Q: What does DFT (r2SCAN) give for Cu incorporated on the Hg sublattice in CdHgS2 (R3m) (substitution level 1/7) (remark: doubtful: the moment doesn't fit the electron count, so bands are partly filled on this k-mesh)?
A: The net spin moment of the cell is 0.778 μB and the largest spin moment on one atom is 0.263 μB.